Calculated properties

* cubic Y2O3 (space group Ia-3, cubic), substitutional Al on the Y site paired with substitutional Si on the Y site (Al_Y–Si_Y), in its lowest form at each charge: HSE (remark: not checked against measurements) lowest eigenvalue of the elastic dipole tensor in charge state -1, with the Fermi level at the VBM (positive for lattice expansion) -11.2 eV, median eigenvalue of Pij for q = -1 and EF = Ev (positive = lattice expansion) -6.3 eV, most positive principal value of the elastic dipole tensor for charge state -1, Fermi level pinned at the VBM (positive for an expansive defect) -4.3 eV
* a single Re adatom on bare GaN(10-10): r2SCAN+rVV10 (remark: a lower site may have been missed) shortest interatomic distance to N at the top of the lowest hopping barrier 1.83 angstrom, elevation above the unadsorbed surface's outermost atom at the activated state of the easiest hop 1.72 angstrom, atoms-in-molecules (AIM) charge at the saddle point of the minimum-barrier hop 0.34 e, Hirshfeld spin moment (absolute value) of the diffusing adatom at the top of the lowest hopping barrier 2.65 Bohr magnetons
* alpha-Al2O3, interstitial Ni (Ni_i), charge +3, spin 1/2, about Ci symmetry, nucleus: O with 1 Ni at 1.85 Å and 4 Al at 1.91 to 2.17 Å, 1.85 Å from the atom with the most spin, mean of 2 alike: HSE isotropic hyperfine interaction with the oxygen-17 nucleus -10.8 MHz, ¹⁷O anisotropic HFCC A_aniso (A∥ = A_iso + 2A_aniso) -0.99 MHz, eQV_zz/h at the ¹⁷O nucleus -4.69 MHz, EFG asymmetry parameter η 0.58, atomic spin population (Voronoi partitioning) -0.005 electrons, atomic s spin population ρs (PAW sphere) 0.001 electrons
* NbSi2 (space group P6222), B trapped at a vacancy of Nb, B next to 4 Si, including the vacancy's formation, B taken from B2H6 with release of H2, removed Nb referred to the pure element: RPBE on rescaled r2SCAN geometries (remark: not checked against measurements) dissolution energy neglecting zero-point vibrations 4.22 eV, solution energy E_sol with r²SCAN ZPE 3.90 eV
* reaction SiO* → O* + Si* on Si-terminated Mo3Si(110) precovered with 17.7 Si per nm², 1.35 nm² cell: optB88-vdW//rev-vdW-DF2 (remark: not checked against measurements; the surface itself rearranges; the search may have missed a lower arrangement of the layer) reaction energy relative to isolated adsorbed species, without coadsorbate interactions -0.19 eV
* Si(OH)3-Ge(SiH3)3 + CH3C(O)OOH reaction in water (Si-Ge bond oxidation, cluster model of SiGe), 3 further explicit waters, etchant at 1 mol/L, multistep oxidation: r2SCAN-D4/SMD//B3LYP-D4 (remark: this method missed its lab check; the change with temperature is unreliable; ωB97M-V's barriers for Ge and SiGe are far above those from measured etch rates) log10 of the pseudo-first-order Eyring rate constant per bond in s⁻¹ at 80 °C and 1 mol/L etchant 2.4
* β-Si3N4 (0001) with surface densities of 6.0 nm⁻² for NH2 and 6.0 nm⁻² for NH, N atom (in Cl3H3N2W; bonded to 2 H and N; accepting an H bond from N, donating an H bond to Cl) of the adsorbed product of the step N-WCl4* + N2H4 → N-WCl3(NHNH2)* + HCl (earlier: WCl5 binds at N-H and loses Cl as HCl), coverage 0.67 per nm²: HSE06 ΔSCF on r2SCAN+rVV10 geometries (remark: its lab check passed, but had no case like this; the product may have lower forms) EB(N 1s) (adsorbate-free surface E_vac = 0, calibrated to one experimental line) 403.34 eV, N 1s binding energy shift relative to the substrate peak 2.90 eV
* interstitial In in amorphous WO3, charge +3, mean over cells' lowest sites: r²SCAN (remark: this method missed its lab check; a learned potential made the glass) minimum interatomic distance to In 2.06 angstrom
* bare α-MoO3(010), ligand transfer O* + CH3COCl → O-CO(CH3)* + Cl*, which hands Cl to a top Mo atom (originally bonded to 6 O), 1.29 nm² cell: ωB97M-V//r2SCAN+rVV10 (remark: not checked against measurements; the slab may be too thin) intrinsic activation energy (relative to the adsorbed reactant) 1.61 eV, transition state energy with respect to the separated reactants 1.20 eV, barrier height for the reverse reaction 0.68 eV, overall barrier height, max(Ej − Ei) for state j after state i 1.61 eV
* wurtzite ZnO with Na on 16.7% of the cation sites and Y on 16.7% of the cation sites, stress-free, one quasi-random Zn32Na8Y8O48 cell, single domain: DFT-LDA (remark: not checked against measurements) piezoelectric tensor element e31 -0.64 C/m², piezoelectric tensor element e15 -0.51 C/m², e31,f -1.50 C/m²
* amorphous GaZnO_x (Ga/Zn = 1/1), Ga atom (bonded to 5 O; to 4 O without the defect; 3.82 Å from the defect) at interstitial H (charge -1; as a hydroxyl; nearest metals Zn at 2.6 Å, Ga at 2.6 Å, Zn at 2.7 Å, Zn at 2.8 Å and Ga at 2.9 Å): HSE06 on r2SCAN geometries (remark: such values missed their lab check; a learned potential made the glass; metals trap two of the electrons) C_Q (e²qQ/h) of ⁷¹Ga 17.2 MHz
* dissociative attachment process e + AlCl2(OCH2CF3) → Cl⁻ + AlCl(OCH2CF3) in the gas phase: CCSD(T)//ωB97X-D3(BJ) (remark: not checked against measurements) thermodynamic energy threshold E_thr at 0 K 1.59 eV
* Ru (space group P63/mmc), ordered alloy with W on 1 of 16 Ru sites, neutral Ru15W cell of symmetry P-6m2, in tension along [0001], other stresses relaxed: r²SCAN transverse strain ε⊥ orthogonal to [2-1-10] and the load under an applied tensile strain of 11.9% -2.1 %, transverse strain ε⊥ orthogonal to [2-1-10] and the load under an applied tensile strain of 12.5% -2.2 %, transverse strain ε⊥ orthogonal to [2-1-10] and the load under an applied tensile strain of 12.8% -2.3 %, transverse strain ε⊥ orthogonal to [2-1-10] and the load under an applied tensile strain of 13.1% -2.4 %, transverse strain ε⊥ orthogonal to [2-1-10] and the load under an applied tensile strain of 13.4% -2.4 %, transverse strain ε⊥ orthogonal to [2-1-10] and the load under an applied tensile strain of 13.8% -2.5 %
* polar orthorhombic (Pca21) HfO2 with Y on 3.12% of the cation sites and V on 3.12% of the cation sites, stress-free, one quasi-random Hf30YVO64 cell, single domain, axis 1 the long one and 3 along the polarization as counted from fluorite: r2SCAN+rVV10 (remark: not checked against measurements) C44 91 GPa, C55 85 GPa, C66 127 GPa
* freestanding Hf0.5Zr0.5O2 membrane with (110) faces and 6 cation layers, derived from the tetragonal P42/nmc polymorph, indexed on a 3.6 × 3.6 × 5.2 Å cell, Hf and Zr in alternate planes, with 4 H2O taken up on each face per 26 Å² cell: HSE06 on r2SCAN+rVV10 geometries (remark: not checked against measurements; the bare film is only metastable; some molecules are loosely bound and turn easily; sensitive to the arrangement of H) ionisation potential shift relative to the clean slab (measured from the bulk valence band maximum, averaged over the two faces) -1.46 eV
* amorphous 3:1:2 indium-gallium-zinc oxide, O atom (neighbours In at 2.09 Å (which has 5 O), In at 2.15 Å (7 O), Zn at 2.17 Å (5 O), In at 2.18 Å (5 O)), defect-free, quenched sample 7, 1 eV broadening, energy scale calibrated to ZnO's measured peak: r2SCAN with a full core hole (remark: not checked against measurements; a learned potential made the glass) cross section at the 1st of 2 maxima in the O K-edge NEXAFS spectrum 1.26 Mb, X-ray absorption cross-section σ at the 2nd of 2 O K-edge peaks 0.83 Mb
* diffusion of the interstitial B along the Σ5 (310)[001] symmetric tilt grain boundary in fluorite NiSi2: RPBE (remark: not checked against measurements) barrier height for diffusive migration along [001] 1.62 eV
* V2AlC (space group P63/mmc, hexagonal), interstitial N (N_i) diffusion: r²SCAN (remark: not checked against measurements) activation energy for migration in the (001) plane neglecting zero-point energy 2.04 eV, Em in the (001) plane (incl. ZPE) 2.01 eV
* reaction of GeCl3NH2 with NH3 to form GeCl2(NH2)2 and HCl in the gas phase: transition-state theory with Eckart tunneling on ωB97M-V//ωB97X-D3(BJ) (remark: this method missed its lab check on rates) log10(k∞/k_coll) at 100 °C -10.1, log10(k∞/k_coll) at 200 °C -9.1, log10(k∞/k_coll) at 300 °C -8.4, log10(k∞/k_coll) at 400 °C -7.9
* GaSb (space group F-43m, cubic), Zn_Ga at the Sb core of the 30° Shockley partial dislocation, Burgers vector 1/6⟨112⟩, line along ⟨110⟩, glide plane (111), core structure: glide set, with its core atoms paired along the line, one defect per 17.3 Å of line: r²SCAN d_min(Zn–X) in bulk, X = any neighboring atom, charge state -1 2.62 angstrom, Löwdin charge of Zn in the bulk, charge state -1 1.17 e
* the aqueous cleavage of the Si-C bond of SiF3-CH2F (a cluster model of a low-k film, as made or after a plasma) by water, 3 further explicit waters, in pure water, associative path: r2SCAN-D4/SMD//B3LYP-D4 (remark: this method missed its lab check) ΔG of the reactant complex vs. separated reactants (25 °C) 26.5 kJ mol⁻¹, ΔG‡(TS1) vs. separated reactants (Si–O formation + H transfer, 25 °C) 36.9 kJ mol⁻¹, Gibbs free energy change for forming the intermediate adduct from the separated reactants at 25 °C -4.6 kJ mol⁻¹, free energy of the second transition state (Si–C bond breaking and hydrogen transfer) relative to the isolated reactants at 25 °C 108.6 kJ mol⁻¹, free energy of the product complex with respect to the isolated reactants at 25 °C -101.0 kJ mol⁻¹
* amorphous GeS2 network, reaction Ge-S + HCl → Ge-Cl + H-S of one molecule with one Ge-S bond, at one 2.14 Å bond picked for a low product, with the attacked Ge bonded to 3 S, and the leaving S to 2 Ge at an angle of 104° to the bond: PBE0-D3(BJ) on r2SCAN+rVV10 geometries (remark: the same calculation in r2SCAN+rVV10 missed its lab check on reaction energies; a learned potential made the glass; the molecule splits at another bond first; the attacked bond doesn't fully break) ΔEr with respect to the isolated gas molecule and the empty glass host (exothermic if < 0) -0.89 eV
* the gas-phase dissociation Sn(allyl)Me3 → SnMe3 + allyl: CCSD(T)//ωB97X-D3(BJ) (remark: not checked against measurements) bond dissociation energy at 0 K 2.42 eV
* amorphous SiO2 slab bearing 4.1 OH per square nanometer of surface, those unreacted O-H bonds that were held in place (2 per cell) around the step O-H* + (O)2HfCl2* → (O)3HfCl* + HCl (earlier: HfCl4 binds at O-H and loses Cl as HCl, then the grafted group loses Cl as HCl to another O-H), 1.5 nm² cell: finite-field PBEsol (remark: not checked against measurements; one small patch, and a learned potential made the glass; the product may have lower forms; each bond is taken as a local mode) summed IR stretch intensity (after the step, E ⊥ surface) 16 km/mol